Simulation summary

WTaSe<sub>4</sub> (Pmma, orthorhombic), neutral V<sub>Se</sub> defect (next to 2 Ta and 1 W), 24-atom supercell by rVV10 (remark: doubtful: the average over energy may be far from the value at the Fermi level itself, and can even change the other way) -> density of electronic states g(E) within roughly 0.4 eV on either side of the Fermi level 0.402 states/eV per atom
Hf<sub>6</sub>Si<sub>2</sub>P (P31m, trigonal), neutral V<sub>Si</sub> defect, 54-atom supercell by BEEF-vdW -> density of electronic states g(E) within roughly 0.4 eV on either side of the Fermi level 0.455 states/eV per atom